First-principles data

crystal & symmetry & case & functional & result \\
\hline
IrScYZn & F-43m & - & MACE-MPA-0 (machine-learned potential) & lowest optical phonon at the zone centre (negative if imaginary) 62.45 cm⁻¹ \\
calcium pyrotantalate & Fd-3m & at 5 GPa & DFT (PBEsol) & lowest optical phonon at the zone centre (negative if imaginary) 53.76 cm⁻¹; mean electronic relative permittivity 4.942; long-wavelength refractive index (mean over directions) 2.223; birefringence (extraordinary less ordinary index) 0.000 \\
CuLa$_{2}$Pd & P4/mmm & - & DFT (PBEsol) & lowest optical phonon at the zone centre (negative if imaginary) 49.46 cm⁻¹ \\
ordered CdSe$_{0.5}$Te$_{0.5}$ & P3m1 & - & PBE0+SOC & lowest optical phonon at the zone centre (negative if imaginary) 33.07 cm⁻¹ \\
As$_{4}$In$_{6}$PSb & P3m1 & - & DFT (PBEsol) & lowest optical phonon at the zone centre (negative if imaginary) 24.84 cm⁻¹; mean lattice thermal conductivity at 300 K 9.928 W/(m K); lattice thermal conductivity across the c axis at 300 K 11.14 W/(m K); mean lattice thermal conductivity at 300 K with a single isotope of each element 9.949 W/(m K) \\
magnesium carbodiimide & I-4m2 & - & DFT-LDA & lowest optical phonon at the zone centre (negative if imaginary) 167.4 cm⁻¹; mean electronic relative permittivity 2.894; long-wavelength refractive index (mean over directions) 1.701; birefringence (extraordinary less ordinary index) 0.457 \\
AgTeTl & P-6m2 & - & DFT (PBEsol) & lowest optical phonon at the zone centre (negative if imaginary) 17.38 cm⁻¹ \\
CaMgS$_{3}$Sr & C2/c & - & HSE06 hybrid DFT & lowest optical phonon at the zone centre (negative if imaginary) -88.32 cm⁻¹ \\